DFT results

- LaTiGe₂ [Cmcm], neutral Ti-site vacancy, 32-atom simulation cell, with respect to the elemental phases: PET-MAD-S 1.6 (machine-learned potential) formation enthalpy 1.64 eV
- antifluorite dirhodium phosphide, (111) facet, film 12.7 angstroms in thickness: GGA-PBEsol work function φ 4.70 eV
- MnBi2Se2Te2 [R-3m], sheet, 1 layer: PBE+D3(BJ) cleaving energy 0.43 J m⁻²
- Al₄P₃As [Cm], (010) facet, film 7.9 angstroms in thickness: GGA-PBE EA 4.31 eV